| Crystal | Symmetry | Case | Method | Result |
|---|---|---|---|---|
| Ba2YCu4O8 | Cmmm | Co substituting for Cu (site 1 of 2), 25% Co | DFT-HSE06 | spin polarization P close to the Fermi level 25.17 % |
| Y$_5$TiN$_6$ | C2/m | - | PET-MAD-S 1.6 (machine-learned potential) | formation energy -1.93 eV atom⁻¹ |